DFT results

BaSrSnTiO6 [Pmmm] | DFT-LDA | calculated band-gap energy 2.5 eV
Ge₃Sn₃N₈ [#174], -2.4% equibiaxial strain in (0001) | DFT (PBE) | calculated band-gap energy 0.8 eV
LaLuAl₂O₆ [#121] | HSE06@PBE | calculated band-gap energy 5.6 eV
LaAgZn [#187], +2% axial strain in the [11-20] direction | RPBE | mean atomic volume 25 A^3/atom
La₂Ru₃Fe₃Si₄ [#10] | DFT (PBEsol) | bulk modulus B_0 168 GPa
Nb₃CS₂ [#164] | DFT-LDA | DOS near E_F (about ±0.4 eV) 0.708 states/eV per atom
Cs₃BrI₂ [#12], at a pressure of 6 GPa | PBE0@PBE | calculated min. direct gap 5.324 eV
B1 silver(I) chloride, -2% equibiaxial strain in (111) | HSE06@PBE | calculated band-gap energy 2.3 eV [measured: unstrained AgCl (Fm-3m): band gap 3.2 eV (298 K)]